Computed values

We ran MACE-MPA-0 (machine-learned potential) on orthorhombic Mg₂Cd₂HgTe₅ [#44] and found that its bulk modulus B is 34 GPa.